Relaxed structures from a DFT study of SiH2I2 adsorbed on Si-terminated TaSi2(10-12) precovered with 9.2 Cl per nm²

They can include metastable forms and reference structures, such as a clean host or a free molecule. Learned potentials proposed many of the starting structures, and made any amorphous part.

A slab (Cl14H2I2Si61Ta27), relaxed in rev-vdW-DF2 with the first 45 atoms held:
106
Lattice="14.3049 0 0 -4.6427 10.6756 0 0 0 27.5" pbc="T T F"
Si 10.787 1.638 6
Si 6.519 2.264 6.038
Si -0.298 5.197 6
Si 9.74 5.822 6.038
Si 2.923 8.755 6
Si -1.344 9.381 6.038
Si 13.721 0.529 6.488
Si 2.636 4.087 6.488
Si 5.857 7.646 6.488
Ta 8.317 0.564 6.88
Si 4.068 1.101 6.86
Ta 11.538 4.123 6.88
Si 7.289 4.66 6.86
Ta 0.454 7.681 6.88
Si 10.509 8.218 6.86
Ta 0.257 3.004 7.31
Ta 3.478 6.563 7.31
Ta 6.698 10.121 7.31
Ta 1.67 0.107 7.74
Ta 4.891 3.665 7.74
Ta 8.112 7.224 7.74
Si 9.069 3.049 7.759
Si -2.015 6.607 7.759
Si 1.205 10.166 7.759
Si 12.182 1.921 8.132
Si 1.098 5.48 8.132
Si 4.319 9.038 8.132
Si 6.761 2.045 8.581
Si 2.493 2.671 8.62
Si 9.981 5.604 8.581
Si 5.714 6.229 8.62
Si -1.103 9.162 8.581
Si 8.935 9.788 8.62
Si 9.695 0.936 9.069
Si -1.389 4.494 9.069
Si 1.831 8.053 9.069
Si 0.042 1.508 9.442
Si 3.263 5.067 9.442
Si 6.483 8.625 9.442
Ta 4.291 0.971 9.461
Ta 7.512 4.53 9.461
Ta 10.733 8.088 9.461
Ta 10.536 3.411 9.891
Ta -0.548 6.97 9.891
Ta 2.672 10.528 9.891
Ta 11.943 0.515 10.3
Si 5.054 3.438 10.305
Ta 0.853 4.066 10.294
Si 8.265 7.021 10.312
Ta 4.09 7.612 10.324
Si -2.781 10.573 10.338
Si 8.183 2.308 10.688
Si 11.349 5.879 10.68
Si 0.311 9.436 10.689
Si 2.705 2.437 11.12
Si 4.901 10.209 11.148
Si 1.701 6.649 11.206
Si 9.15 9.594 11.234
Si 12.803 3.068 11.332
Si 5.888 5.987 11.265
Si 5.712 1.337 11.697
Si 8.891 4.931 11.697
Si -2.219 8.505 11.768
Ta 6.734 8.562 11.934
Ta 0.359 1.411 12.025
Ta 3.489 4.893 11.985
Si -0.857 5.465 12.032
Si 10.349 1.996 12.151
Si 2.459 9.045 12.175
Ta 6.544 3.754 12.396
Ta 9.744 7.363 12.387
Ta 3.389 0.222 12.457
Ta 7.991 0.864 12.829
Ta 0.06 7.985 12.794
Si 11.938 0.377 12.932
Ta 11.106 4.479 12.853
Si 4.447 7.867 12.892
Si 1.159 5.273 13.148
Si 4.16 2.663 13.19
Si 7.376 6.351 13.248
Si -3.677 9.94 13.263
Si 8.761 3.25 13.613
Si -2.254 6.771 13.64
Si 1.773 3.018 13.674
Si 1.064 10.306 13.697
Si 5.266 9.948 13.811
Si 13.447 1.611 14.25
Cl 4.048 6.165 14.183
Cl 9.419 8.635 14.625
Cl 5.565 3.248 14.809
Cl 12.623 3.57 14.8
Cl -2.094 10.248 14.843
Cl 1.005 6.841 14.851
Cl 9.716 4.562 15.069
Cl 8.389 1.659 15.267
Cl 7.071 6.401 15.331
Cl -2.18 6.954 15.74
Cl 1.931 3.137 15.785
Cl 5.642 9.586 15.845
Cl 1.138 10.239 15.8
Cl 13.616 0.87 16.171
H 3.154 7.94 16.611
Si 3.161 7.498 18.027
I 4.425 5.396 18.157
I 0.834 7.2 18.741
H 3.81 8.492 18.92

A slab (Cl14H2I2Si61Ta27), relaxed in rev-vdW-DF2 with the first 45 atoms held:
106
Lattice="14.3049 0 0 -4.6427 10.6756 0 0 0 27.5" pbc="T T F"
Si 10.787 1.638 6
Si 6.519 2.264 6.038
Si -0.298 5.197 6
Si 9.74 5.822 6.038
Si 2.923 8.755 6
Si -1.344 9.381 6.038
Si 13.721 0.529 6.488
Si 2.636 4.087 6.488
Si 5.857 7.646 6.488
Ta 8.317 0.564 6.88
Si 4.068 1.101 6.86
Ta 11.538 4.123 6.88
Si 7.289 4.66 6.86
Ta 0.454 7.681 6.88
Si 10.509 8.218 6.86
Ta 0.257 3.004 7.31
Ta 3.478 6.563 7.31
Ta 6.698 10.121 7.31
Ta 1.67 0.107 7.74
Ta 4.891 3.665 7.74
Ta 8.112 7.224 7.74
Si 9.069 3.049 7.759
Si -2.015 6.607 7.759
Si 1.205 10.166 7.759
Si 12.182 1.921 8.132
Si 1.098 5.48 8.132
Si 4.319 9.038 8.132
Si 6.761 2.045 8.581
Si 2.493 2.671 8.62
Si 9.981 5.604 8.581
Si 5.714 6.229 8.62
Si -1.103 9.162 8.581
Si 8.935 9.788 8.62
Si 9.695 0.936 9.069
Si -1.389 4.494 9.069
Si 1.831 8.053 9.069
Si 0.042 1.508 9.442
Si 3.263 5.067 9.442
Si 6.483 8.625 9.442
Ta 4.291 0.971 9.461
Ta 7.512 4.53 9.461
Ta 10.733 8.088 9.461
Ta 10.536 3.411 9.891
Ta -0.548 6.97 9.891
Ta 2.672 10.528 9.891
Ta 0.859 4.052 10.24
Ta 11.944 0.516 10.306
Si 5.057 3.461 10.303
Si 8.269 7.022 10.315
Ta 4.088 7.617 10.306
Si -2.79 10.58 10.353
Si 8.184 2.304 10.684
Si 11.389 5.871 10.684
Si 0.307 9.441 10.703
Si 2.737 2.466 11.107
Si 4.902 10.198 11.14
Si 9.13 9.58 11.224
Si 12.773 3.055 11.325
Si 5.897 6.004 11.26
Si 1.676 6.625 11.257
Si 5.692 1.346 11.726
Si 8.913 4.924 11.673
Si -2.169 8.499 11.749
Ta 6.721 8.549 11.941
Ta 3.496 4.911 11.957
Ta 0.365 1.426 12.068
Si 10.345 2.007 12.146
Si -0.8 5.476 12.142
Si 2.45 9.083 12.16
Ta 6.566 3.767 12.384
Ta 9.759 7.356 12.387
Ta 3.324 0.289 12.507
Ta 7.99 0.864 12.814
Si 1.102 4.271 12.81
Si 11.869 0.339 12.946
Ta 11.116 4.483 12.856
Si 4.408 7.83 12.86
Ta 0.105 8.007 12.873
Si 4.233 2.739 13.181
Si 7.365 6.328 13.239
Si -3.73 9.855 13.233
Si 8.777 3.256 13.615
Si -2.235 6.779 13.674
Si 1.014 10.391 13.698
Si 5.193 9.903 13.81
Si 1.958 2.357 13.936
Cl 3.851 6.192 14.16
Si 13.363 1.547 14.278
Cl 9.366 8.583 14.628
Cl 5.611 3.307 14.819
Cl 12.574 3.519 14.827
Cl -2.115 10.053 14.828
Cl 9.693 4.633 15.048
Cl 0.894 7.332 14.966
Cl 8.469 1.707 15.247
Cl 6.975 6.414 15.306
Cl -2.265 6.825 15.775
Cl 5.462 9.506 15.848
Cl 1.047 10.631 15.786
Cl 1.956 2.689 15.983
Cl 13.442 0.766 16.197
H -0.002 8.422 17.601
I -2.848 9.608 18.607
Si -0.77 8.321 18.866
I -1.2 5.948 19.325
H -0.031 8.886 20.024

A slab (Cl14H2I2Si61Ta27), relaxed in rev-vdW-DF2 with the first 45 atoms held:
106
Lattice="14.3049 0 0 -4.6427 10.6756 0 0 0 27.5" pbc="T T F"
Si 10.787 1.638 6
Si 6.519 2.264 6.038
Si -0.298 5.197 6
Si 9.74 5.822 6.038
Si 2.923 8.755 6
Si -1.344 9.381 6.038
Si 13.721 0.529 6.488
Si 2.636 4.087 6.488
Si 5.857 7.646 6.488
Ta 8.317 0.564 6.88
Si 4.068 1.101 6.86
Ta 11.538 4.123 6.88
Si 7.289 4.66 6.86
Ta 0.454 7.681 6.88
Si 10.509 8.218 6.86
Ta 0.257 3.004 7.31
Ta 3.478 6.563 7.31
Ta 6.698 10.121 7.31
Ta 1.67 0.107 7.74
Ta 4.891 3.665 7.74
Ta 8.112 7.224 7.74
Si 9.069 3.049 7.759
Si -2.015 6.607 7.759
Si 1.205 10.166 7.759
Si 12.182 1.921 8.132
Si 1.098 5.48 8.132
Si 4.319 9.038 8.132
Si 6.761 2.045 8.581
Si 2.493 2.671 8.62
Si 9.981 5.604 8.581
Si 5.714 6.229 8.62
Si -1.103 9.162 8.581
Si 8.935 9.788 8.62
Si 9.695 0.936 9.069
Si -1.389 4.494 9.069
Si 1.831 8.053 9.069
Si 0.042 1.508 9.442
Si 3.263 5.067 9.442
Si 6.483 8.625 9.442
Ta 4.291 0.971 9.461
Ta 7.512 4.53 9.461
Ta 10.733 8.088 9.461
Ta 10.536 3.411 9.891
Ta -0.548 6.97 9.891
Ta 2.672 10.528 9.891
Ta 11.943 0.516 10.303
Si 5.054 3.437 10.305
Ta 0.853 4.066 10.295
Si 8.265 7.021 10.312
Ta 4.089 7.611 10.319
Si -2.78 10.573 10.339
Si 8.183 2.31 10.686
Si 11.35 5.879 10.68
Si 0.312 9.435 10.689
Si 2.705 2.436 11.12
Si 4.9 10.209 11.146
Si 1.7 6.649 11.206
Si 9.149 9.595 11.237
Si 12.801 3.067 11.335
Si 5.888 5.986 11.261
Si 5.71 1.339 11.694
Si 8.893 4.933 11.695
Si -2.219 8.505 11.77
Ta 6.731 8.561 11.935
Ta 0.361 1.413 12.024
Ta 3.488 4.893 11.985
Si -0.854 5.465 12.034
Si 10.346 1.998 12.151
Si 2.463 9.045 12.178
Ta 6.545 3.755 12.396
Ta 9.745 7.363 12.388
Ta 3.392 0.221 12.46
Ta 7.986 0.87 12.822
Ta 0.062 7.986 12.796
Si 11.917 0.37 12.946
Ta 11.106 4.482 12.854
Si 4.446 7.848 12.879
Si 4.159 2.663 13.189
Si 1.162 5.286 13.155
Si 7.374 6.35 13.247
Si -3.675 9.944 13.263
Si 8.763 3.256 13.616
Si -2.248 6.772 13.64
Si 1.769 3.025 13.667
Si 1.072 10.299 13.701
Si 5.235 9.931 13.809
Si 13.439 1.602 14.247
Cl 4.053 6.16 14.179
Cl 9.426 8.635 14.626
Cl 5.57 3.243 14.809
Cl 12.614 3.563 14.8
Cl -2.089 10.261 14.85
Cl 1.024 6.851 14.861
Cl 9.714 4.581 15.071
Cl 8.401 1.675 15.262
Cl 7.069 6.417 15.333
Cl -2.174 6.959 15.741
Cl 1.923 3.142 15.777
Cl 5.521 9.527 15.844
Cl 1.189 10.201 15.798
Cl 13.615 0.866 16.172
H 6.678 4.399 17.606
I 3.932 6.078 18.008
I 4.603 2.098 18.546
Si 5.572 4.347 18.598
H 6.051 4.622 19.976

A slab (Cl14H2I2Si61Ta27), relaxed in rev-vdW-DF2 with the first 45 atoms held:
106
Lattice="14.3049 0 0 -4.6427 10.6756 0 0 0 27.5" pbc="T T F"
Si 10.787 1.638 6
Si 6.519 2.264 6.038
Si -0.298 5.197 6
Si 9.74 5.822 6.038
Si 2.923 8.755 6
Si -1.344 9.381 6.038
Si 13.721 0.529 6.488
Si 2.636 4.087 6.488
Si 5.857 7.646 6.488
Ta 8.317 0.564 6.88
Si 4.068 1.101 6.86
Ta 11.538 4.123 6.88
Si 7.289 4.66 6.86
Ta 0.454 7.681 6.88
Si 10.509 8.218 6.86
Ta 0.257 3.004 7.31
Ta 3.478 6.563 7.31
Ta 6.698 10.121 7.31
Ta 1.67 0.107 7.74
Ta 4.891 3.665 7.74
Ta 8.112 7.224 7.74
Si 9.069 3.049 7.759
Si -2.015 6.607 7.759
Si 1.205 10.166 7.759
Si 12.182 1.921 8.132
Si 1.098 5.48 8.132
Si 4.319 9.038 8.132
Si 6.761 2.045 8.581
Si 2.493 2.671 8.62
Si 9.981 5.604 8.581
Si 5.714 6.229 8.62
Si -1.103 9.162 8.581
Si 8.935 9.788 8.62
Si 9.695 0.936 9.069
Si -1.389 4.494 9.069
Si 1.831 8.053 9.069
Si 0.042 1.508 9.442
Si 3.263 5.067 9.442
Si 6.483 8.625 9.442
Ta 4.291 0.971 9.461
Ta 7.512 4.53 9.461
Ta 10.733 8.088 9.461
Ta 10.536 3.411 9.891
Ta -0.548 6.97 9.891
Ta 2.672 10.528 9.891
Ta 11.943 0.516 10.304
Si 5.054 3.437 10.305
Ta 0.854 4.067 10.296
Si 8.265 7.021 10.313
Ta 4.089 7.611 10.319
Si -2.781 10.573 10.338
Si 8.184 2.309 10.687
Si 11.349 5.879 10.681
Si 0.311 9.437 10.687
Si 2.704 2.436 11.119
Si 4.901 10.208 11.147
Si 1.7 6.647 11.206
Si 9.148 9.594 11.237
Si 12.801 3.066 11.335
Si 5.888 5.985 11.263
Si 5.712 1.338 11.695
Si 8.892 4.933 11.695
Si -2.22 8.505 11.767
Ta 6.73 8.56 11.936
Ta 0.361 1.412 12.024
Ta 3.488 4.891 11.983
Si -0.855 5.464 12.032
Si 10.347 1.999 12.149
Si 2.461 9.048 12.175
Ta 6.546 3.754 12.397
Ta 9.744 7.363 12.39
Ta 3.391 0.221 12.456
Ta 7.989 0.867 12.823
Ta 0.061 7.988 12.792
Si 11.916 0.371 12.948
Ta 11.106 4.482 12.854
Si 4.444 7.848 12.879
Si 4.163 2.662 13.187
Si 1.158 5.277 13.155
Si 7.371 6.351 13.253
Si -3.675 9.941 13.263
Si 8.763 3.255 13.616
Si -2.248 6.772 13.64
Si 1.772 3.024 13.664
Si 1.067 10.305 13.699
Si 5.237 9.928 13.811
Si 13.441 1.602 14.249
Cl 4.048 6.16 14.18
Cl 9.423 8.634 14.628
Cl 5.565 3.242 14.809
Cl 12.618 3.564 14.802
Cl 1.028 6.883 14.845
Cl -2.089 10.246 14.843
Cl 9.717 4.581 15.068
Cl 8.409 1.674 15.258
Cl 7.065 6.403 15.339
Cl -2.171 6.948 15.745
Cl 1.963 3.099 15.777
Cl 5.529 9.527 15.847
Cl 1.17 10.229 15.797
Cl 13.62 0.873 16.176
H 0.283 5.464 17.408
I 3.315 6.483 17.993
Si 1.127 5.56 18.627
I 1.321 3.319 19.603
H 0.532 6.463 19.645

A slab (Cl14Si60Ta27), relaxed in rev-vdW-DF2 with the first 45 atoms held:
101
Lattice="14.3049 0 0 -4.6427 10.6756 0 0 0 27.5" pbc="T T F"
Si 10.787 1.638 6
Si 6.519 2.264 6.038
Si -0.298 5.197 6
Si 9.74 5.822 6.038
Si 2.923 8.755 6
Si -1.344 9.381 6.038
Si 13.721 0.529 6.488
Si 2.636 4.087 6.488
Si 5.857 7.646 6.488
Ta 8.317 0.564 6.88
Si 4.068 1.101 6.86
Ta 11.538 4.123 6.88
Si 7.289 4.66 6.86
Ta 0.454 7.681 6.88
Si 10.509 8.218 6.86
Ta 0.257 3.004 7.31
Ta 3.478 6.563 7.31
Ta 6.698 10.121 7.31
Ta 1.67 0.107 7.74
Ta 4.891 3.665 7.74
Ta 8.112 7.224 7.74
Si 9.069 3.049 7.759
Si -2.015 6.607 7.759
Si 1.205 10.166 7.759
Si 12.182 1.921 8.132
Si 1.098 5.48 8.132
Si 4.319 9.038 8.132
Si 6.761 2.045 8.581
Si 2.493 2.671 8.62
Si 9.981 5.604 8.581
Si 5.714 6.229 8.62
Si -1.103 9.162 8.581
Si 8.935 9.788 8.62
Si 9.695 0.936 9.069
Si -1.389 4.494 9.069
Si 1.831 8.053 9.069
Si 0.042 1.508 9.442
Si 3.263 5.067 9.442
Si 6.483 8.625 9.442
Ta 4.291 0.971 9.461
Ta 7.512 4.53 9.461
Ta 10.733 8.088 9.461
Ta 10.536 3.411 9.891
Ta -0.548 6.97 9.891
Ta 2.672 10.528 9.891
Ta 0.859 4.051 10.238
Ta 11.944 0.516 10.305
Si 5.057 3.461 10.303
Si 8.27 7.022 10.315
Ta 4.088 7.616 10.306
Si -2.789 10.58 10.353
Si 8.185 2.304 10.684
Si 11.389 5.872 10.685
Si 0.306 9.441 10.703
Si 2.737 2.465 11.105
Si 4.903 10.198 11.139
Si 9.13 9.579 11.222
Si 12.772 3.055 11.324
Si 5.896 6.002 11.259
Si 1.676 6.625 11.257
Si 5.693 1.344 11.726
Si 8.913 4.924 11.673
Si -2.171 8.5 11.753
Ta 6.72 8.549 11.94
Ta 3.496 4.909 11.957
Ta 0.365 1.427 12.066
Si 10.346 2.008 12.147
Si -0.804 5.48 12.143
Si 2.45 9.084 12.159
Ta 6.566 3.766 12.383
Ta 9.759 7.356 12.388
Ta 3.324 0.289 12.508
Ta 7.991 0.863 12.813
Si 1.097 4.277 12.805
Si 11.871 0.34 12.947
Ta 11.115 4.484 12.859
Si 4.408 7.83 12.861
Ta 0.106 8.005 12.874
Si 4.235 2.737 13.179
Si 7.365 6.328 13.236
Si -3.729 9.857 13.231
Si 8.777 3.255 13.614
Si -2.24 6.778 13.688
Si 1.012 10.39 13.7
Si 5.195 9.903 13.809
Si 1.958 2.369 13.928
Cl 3.851 6.192 14.16
Si 13.367 1.544 14.279
Cl 9.358 8.586 14.624
Cl 5.61 3.302 14.818
Cl 12.572 3.516 14.825
Cl -2.126 10.066 14.835
Cl 9.69 4.635 15.048
Cl 0.893 7.34 14.965
Cl 8.47 1.707 15.246
Cl 6.973 6.412 15.303
Cl -2.257 6.843 15.792
Cl 5.47 9.509 15.846
Cl 1.054 10.616 15.783
Cl 1.957 2.718 15.973
Cl 13.463 0.769 16.196
